Simulation summary

According to HSE06 on r2SCAN geometries, an O atom (bonded to 2 In and 2 Zn; 3.41 Å from the defect) at an O vacancy (charge 0; the missing O was bonded to 3 In and 1 Ga; nearest metals In at 1.7 Å, Ga at 1.7 Å, In at 2.6 Å, In at 2.8 Å and In at 3.5 Å) in amorphous In-Ga-Zn oxide (In:Ga:Zn = 3:1:1) (remark: such values missed their lab check; a learned potential made the glass; the sign means little, as η is near 1) has a ¹⁷O C_Q of -3.13 MHz. According to PW6B95-D3(BJ)//ωB97X-D3(BJ), gas-phase abstraction from Ni(dmap)2 by atomic H to form Ni(CH₃N(CH₃)CH₂C(CH₃)O)(dmap) and H₂ (dmap: 1-dimethylamino-2-propoxide) (remark: the same calculation in ωB97M-V missed its lab check on transition metals' reaction enthalpies) has an enthalpy change of the reaction at 298 K of -102.3 kJ/mol. According to ωB97X-D3(BJ), gaseous RuCl2Br⁻ (quintet, anion of: bromodichlororuthenium) has a centre-to-ligand Ru–Cl distance of 2.338 angstrom, a Ru–Br separation of 2.477 angstrom, a Br-Ru-Cl bond angle of 120 ° and a ∠Cl–Ru–Cl of 121 °. At the RPBE ΔSCF on r2SCAN+rVV10 geometries level, an Al atom (bonded to 3 C, and to 2 Ru and Al of the surface) of intact adsorbed AlMe3 on pristine RuAl(110) (coverage 1.00 per nm²) (remark: its lab check passed, but had no case like this) shows an aluminum 2p3/2 core-electron binding energy shift (ΔCEBE) from the same level in the substrate of 1.08 eV. According to r2SCAN-D4//ωB97X-D3(BJ), the gas-phase dissociative ionization e⁻ + MgCl(SMe) → MgCl⁺ + SMe + 2 e⁻ (remark: not checked against measurements) has a thermochemical threshold Eth(0 K) of 10.80 eV. At the scalar-relativistic r2SCAN level, an isolated Be⁰–Te⁰ atom pair (lowest electronic state found, positive if the Te end is positive) shows a dipole moment function μ(R) at R = 0.4 Å of -1.73 D, a dipole moment function μ(R) at R = 0.45 Å of -1.92 D, a dipole moment function μ(R) at R = 0.5 Å of -0.97 D, a dipole moment function μ(R) at R = 0.6 Å of 0.16 D, a dipole moment function μ(R) at R = 0.7 Å of 0.69 D and a dipole moment function μ(R) at R = 0.8 Å of 0.97 D. According to DFT (r2SCAN), O on As's site next to Si on Ga's site in zinc-blende GaAs (F-43m) (charge +2) has an average net Bader charge of 2 gallium atoms at a distance of 4.1 Å from the defect centre of 0.67 e, a Q_As (Bader, single atom at r = 4.3 Å from the defect centre) of -0.65 e, an average net Bader charge of 2 arsenic atoms at a distance of 4.6 Å from the defect centre of -0.65 e and a Q_As (Bader, single atom at r = 4.9 Å from the defect centre) of -0.66 e. At the PBE0-D3(BJ)//ωB97X-D3(BJ) level, the gas-phase ion-pair formation e⁻ + GeMe(NH2)3 → Ge(NH2)3⁺ + CH3⁻ + e⁻ (remark: not checked against measurements) shows a thermochemical threshold Eth(0 K) of 9.36 eV. At the rev-vdW-DF2 on r2SCAN+rVV10 geometries level, one CH4 molecule in densified amorphous SiO2 (remark: not checked against measurements; the glass is a bond-switching model) shows a median lowest-site insertion energy E_ins (5 cells, free-gas reference, negative = bound) of 0.21 eV. According to r2SCAN + defect scattering theory, Ca on W's site in W (Im-3m) (remark: spin-orbit coupling would change it) has a residual resistivity increase per at.% of defects, dilute limit of 7.49 μΩ cm per at.%. According to r2SCAN with HSE06 band edges + a polaron self-interaction correction, Na on Al's site in zinc-blende AlAs (F-43m) (remark: such peaks were too low in GaN) has a PL band maximum ħω_max for radiative capture of a CBM electron in charge state -1 of 0.50 eV. According to PBEsol (partly with r2SCAN force constants) + T-matrix and Boltzmann transport, H on N's site in wurtzite InN (P63mc) (charge +2, no free-carrier scattering, 1e20 defects/cm³, averaged over directions) (remark: the same calculation in r2SCAN missed its lab check on dopants that give free carriers; the defect's scattering is probably a little low; the host's gap nearly or wholly closes in this functional; rough, as an atom is too loosely held to be harmonic) has a κ_lat(200 K) of 52.6 W/(m K), a κ_lat(400 K) of 31.4 W/(m K) and a κ_lat(600 K) of 23.0 W/(m K). At the HSE06-D3(BJ) on r2SCAN+rVV10 geometries level, one H₂O molecule on free-standing nanoporous graphene (a C10 unit of two fused rings removed, 8 edge atoms each passivated by one H) (remark: r2SCAN+rVV10 missed its lab check on the few such cases measured) shows an adsorption energy at the physisorption minimum (negative for binding) of -0.320 eV. At the ωB97M-V//ωB97X-D3(BJ) level, the gas-phase dissociation ZnMe(OSiMe3)⁺ → ZnMe + OSiMe3⁺ (rearranged) (remark: not checked against measurements) shows a dissociation energy at 0 K of 1.80 eV. At the BEEF-vdW on rescaled rev-vdW-DF2 geometries level, Hf substituting for one Rh atom 2.2 Å beneath the stepped Rh(211) surface (remark: the same calculation in rev-vdW-DF2 missed its lab check on pure metals) shows a substitution energy of Hf for Rh relative to bulk Hf and bulk Rh of -2.83 eV and a segregation energy E_seg with respect to the same type of site at a depth of 4.5 Å (negative if this site is favoured) of -0.53 eV. According to r2SCAN on r2SCAN+rVV10 geometries, N in place of O at the 180° domain wall on (010) in polar orthorhombic (Pca21) Hf0.5Zr0.5O2 (with the tetragonal pattern kept and the polar layers in register, cations ordered in planes that alternate along c, charge -1, defect at (0.25, 0.75, 0.25) of the non-polar parent's cell, 3-fold O site, one defect per 53 Å² of wall) (remark: not checked against measurements; uncorrected for its images' field, which can attract the wall) has a magnitude of the defect energy difference between the two domains of 0.027 eV. According to r2SCAN+rVV10 on rescaled rev-vdW-DF2 geometries, H absorbed interstitially just under the Si-terminated NiSi₂(111) surface (the most weakly bound atom of an adsorbed layer of 9.8 H atoms/nm² (5 per cell), with the others left on the surface, most stable site 2.58 to 5.16 Å deep) (remark: the same calculation in rev-vdW-DF2 missed its lab check on pure metals) has an energy relative to the adsorbed state H* of 1.77 eV. According to r2SCAN-D4/SMD//B3LYP-D4, the aqueous B(OH)₂-NHSiH₃ + OH⁻ reaction (B–N cleavage, SiBN cluster model) (3 further explicit waters, etchant at 1 mol/L, associative path) (remark: this method missed its lab check) has a ΔG‡(25 °C, largest rise from reactants or any earlier minimum) of 55.4 kJ/mol and a log10 k (Eyring, per bond, k in s⁻¹, 25 °C, 1 M etchant) of 3.1. At the DFT (PBEsol) level, the band of the O-H stretch of OH bonded to two Hf (the 3rd highest in wavenumber of 3 such; one mode per cell) on amorphous HfO₂ surface carrying 6.7 × 10¹⁴ OH/cm² (1.2 nm² cell) (remark: not checked against measurements; one small patch, and a learned potential made the glass; rough, from few k-points) shows an IR intensity per cell summed over both in-plane directions of 72 km/mol. According to HSE06 ΔSCF, a Si atom (bonded to 3 O at 1.60 to 1.66 Å and 1 Ga at 2.62 Å; 1.5 Å from the defect's centre; 1.8 Å into the amorphous SiO2 from the interface at the Ga face (0001) of GaN) at an O vacancy (charge 0; 1.2 Å into the amorphous SiO2 from the interface at the Ga face (0001) of GaN) in a stack of GaN with SiO₂ films on its polar faces (remark: atoms' shifts narrowly missed their lab check; one small model of the interface; the frozen core made Si's shifts 12% too large in test molecules) has a ΔEB(Si 2p) relative to the same atom in the defect-free system of -0.40 eV. According to r2SCAN-D4//ωB97X-D3(BJ), dissociative electron attachment to gas-phase SnCl₃ yielding Cl⁻ and SnCl₂ (remark: not checked against measurements) has a thermochemical threshold Eth(0 K) of -1.56 eV. At the transition-state theory with Eckart tunneling on PW6B95-D3(BJ)//ωB97X-D3(BJ) level, the reaction of SiH₃N(CH₃)₂ with N₂H₄ to form SiH₃NHNH₂ and HN(CH₃)₂ in the gas phase (remark: the same calculation in ωB97M-V missed its lab check on rates) shows a log₁₀ of the second-order rate constant (cm³ molecule⁻¹ s⁻¹) in the infinite-pressure limit at 100 °C of -28.4, a log₁₀ of the second-order rate constant (cm³ molecule⁻¹ s⁻¹) in the infinite-pressure limit at 200 °C of -25.7, a log₁₀ of the second-order rate constant (cm³ molecule⁻¹ s⁻¹) in the infinite-pressure limit at 300 °C of -23.8 and a log₁₀ of the second-order rate constant (cm³ molecule⁻¹ s⁻¹) in the infinite-pressure limit at 400 °C of -22.4. At the PBE0-D3(BJ) level, the gas-phase reaction Pt(CO)3(NMe3) → Pt(CO)3 + NMe3 shows an interatomic distance from platinum to the nitrogen atom of the leaving ligand in the reactant of 2.542 angstrom, a sum of Wiberg-Mayer bond orders to the leaving ligand of 0.08, a relaxed stretching force constant of the bond being broken of 23 N/m, a q_Bader(LG), reactant (LG = leaving group) of 0.12 e and a vertical electronic dissociation energy (unrelaxed fragments) of 56 kJ/mol. At the hybrid DFT (HSE06) level, an aluminum–nitrogen divacancy (VAl–VN) in 2H-AlN (charge -1, spin 1/2, about Cs symmetry, nucleus: Al with 3 N at 1.84 to 1.85 Å, with the most spin, mean of 2 alike) shows a ²⁷Al quadrupolar coupling constant of 20.3 MHz, a quadrupolar asymmetry parameter ηQ of 0.12, a N↑ − N↓ in the atom's Voronoi cell of 0.255 electrons, a PAW-sphere s spin population of the atom of 0.013 electrons, a local p-channel spin population (PAW-sphere projection) of 0.037 electrons and a d-projected spin magnetization within the atom's PAW sphere of 0.008 electrons.